[HSE06] LiBiTi2O6 [R3]: computed smallest direct band-gap energy E_g,dir = 4.08 eV, computed band gap with SOC = 3.70 eV, computed direct gap E_g,dir with spin-orbit coupling included = 3.76 eV
[r2SCAN] Mg2CuAgBi2 [Pm]: Cu 3d partial density of states at the Fermi level per eV per Cu atom = 0.060, Ag 4d partial density of states at the Fermi level per eV per Ag atom = 0.034, Bi 6s partial density of states at the Fermi level per eV per Bi atom = 0.013, Bi 6p partial density of states at the Fermi level per eV per Bi atom = 0.22
[r2SCAN] Ca2Ag5F12 [P-1]: modulus of elasticity in shear = 12.6 GPa, modulus of elasticity in tension = 34.2 GPa, Poisson's ratio = 0.36, density ρ = 5.21 g/cm³, bulk modulus of elasticity = 30.2 GPa, universal anisotropic index = 4.9
[r²SCAN+U+rVV10] UTiBr6 [C2/m]: DOS-weighted average of E − E_VBM over occupied Br 4p states = -3.23 eV